* monoclinic Po3TeSe8 (space group C2): HSE06+D3(BJ) hole mass (harmonic mean over directions) 0.226 m_e, highest zone-centre vibration of the computed cell 220.2 cm⁻¹, energy of mixing from TeSe2 and PoSe2 in the C2 structure 4.138 meV/atom
* rhombohedral KGeH3 (space group R3m): vdW-DF-cx hole mass (harmonic mean over directions) 0.435 m_e
* KRb3Sr4Bi2As2 (space group Imm2): PBEsol hole mass (harmonic mean over directions) 0.858 m_e, highest zone-centre vibration of the computed cell 156.2 cm⁻¹, energy of mixing from KRb3Sr4Bi4 and KRb3Sr4As4 in the I4mm structure 7.793 meV/atom
* monoclinic Sr5CaO6 (space group C2/m): r²SCAN hole mass (harmonic mean over directions) 0.900 m_e
* tetragonal ZrGeO4 (space group I41/amd): PBEsol hole mass (harmonic mean over directions) 2.344 m_e, shear modulus (Hill average) 84.41 GPa, Young's modulus (Hill average) 222.7 GPa, elastic constant C11 354.7 GPa, elastic constant C12 79.62 GPa
* trigonal HfTi2SiC4 (space group P3m1): r²SCAN hole mass (harmonic mean over directions) 1.317 m_e
* orthorhombic Ca3SeTe2 (space group Immm): LDA hole mass (harmonic mean over directions) 0.309 m_e
* triclinic CuPS4 (space group P-1): AK13 hole mass (harmonic mean over directions) 2.938 m_e